DFT results

Compound  Space group  Case  Theory  Remark  Work function Φ [eV]
(100) tetragonal Y$_2$Zn$_2$Al surface  #127  13.8 Å film  rMS-RPBEl  -  2.73
(100) tetragonal Rh$_2$CoSn surface  #139  4.0 Å film  PBEsol+SOC  -  4.73
(110) tetragonal Rh$_5$Zn$_4$Si surface  #123  6.2 Å film  EV93  -  4.24
(110) tetragonal LaSc$_2$In$_3$ surface  #123  10.2 Å film  v2-sregTM  -  3.51
(001) orthorhombic SrIrIn$_2$ surface  #63  8.0 Å film  PBEsol  -  3.76
SrRh2Ga2  I4/mmm  (100) surface, 6.5 Å film  r2SCAN  -  3.72
ScIrCoIn  F-43m  (110) surface, 6.7 Å film  PBEsol  -  4.30
BaCu2Al  R-3m  (10-10) surface, 12.3 Å film  HSE06  -  3.09
(111) L12 VPd$_3$ surface  -  11.1 Å film  LDA  -  5.15
(001) tetragonal VMo surface  #129  12.2 Å film  r2SCAN  -  3.99
TaNbWMo  -  (110) film, about 9 Å thick, with Ru for the outermost Mo  WC  -  4.75
(010) monoclinic NbWAl$_6$ surface  #12  5.8 Å film  PBEsol  -  4.43
(100) orthorhombic VNi$_3$ surface  #59  4.0 Å film  HSE06  -  5.01
(010) monoclinic Hf$_4$Zr$_2$CN$_5$ surface  #12  14.5 Å film  PBEsol  -  3.15
(11$\bar{2}$0) hexagonal SrPdP surface  #194  10.2 Å film  r2SCAN  -  3.60
MgRh4Se8  F-43m  (001) surface, 15.6 Å film  rMS-RPBEl  -  5.30
(100) tetragonal RhNi$_3$ surface  #139  5.3 Å film  vdW-DF2  -  5.29
Hf2GaC  R-3m  (11-20) surface, 9.8 Å film  HSE12  -  3.41
(100) tetragonal Ti$_2$Ir surface  #139  7.6 Å film  LDA  -  3.34
Ag3Al7  C2/m  (110) surface, 8.7 Å film  PBEsol  -  4.14
PdNiAuIn2  P3m1  (11-20) surface, 4.4 Å film  PBEsol  -  4.41
(10$\bar{1}$1) rhombohedral Au$_6$AgSn$_8$ surface  #148  13.1 Å film  PBEsol  -  4.34
(110) tetragonal Sc$_3$HfCu$_2$ surface  #123  9.0 Å film  PBEsol  -  3.47
Pt3Au2  -  (0001) film, about 12 Å thick ({111} on the underlying cubic axes), with Pd for the outermost Pt  LDA  doubtful  5.72